DFT (PBEsol) gives K2InGaTe4 in I-4 (I-4 order with 33% unlike pairs) (remark: doubtful: the cells may differ in a second way, such as a distortion that only some of them made, so their differences needn't come from the stated change) an energy relative to the I-4 order with 100% unlike pairs of 0.825 meV/atom.

HSE06 hybrid DFT predicts that KNaCdSnS4 in C2 (remark: doubtful: it includes the strain energy of another functional's geometry) has an energy relative to the I-4 order with 100% unlike pairs of 99.64 meV/atom.

MACE-MPA-0 (machine-learned potential) predicts that KGaGeO4 in I-4 (I-4 atomic arrangement with 33% mixed pairs) has an energy relative to the I-4 order with 100% unlike pairs of 66.22 meV/atom.

SCAN predicts that AgAlGeO4 in I-4 (I-4 order with 33% unlike pairs) (remark: doubtful: it includes the strain energy of another functional's geometry) has an energy relative to the I-4 order with 100% unlike pairs of 52.60 meV/atom.

optB88-vdW gives Rb2CdGeSe4 in C2 (remark: doubtful: it includes the strain energy of another functional's geometry) an energy relative to the I-4 order with 100% unlike pairs of 43.27 meV/atom.

r2SCAN meta-GGA gives NaAgGaAlO4 in I-4 (I-4 atomic arrangement with 33% mixed pairs) an energy relative to the I-4 order with 100% unlike pairs of -2.935 meV/atom.

DFT (PBEsol) gives KGaSiS4 in C2 an energy relative to the I-4 order with 100% unlike pairs of 30.01 meV/atom and a hole mass (harmonic mean over directions) of 2.440 m_e.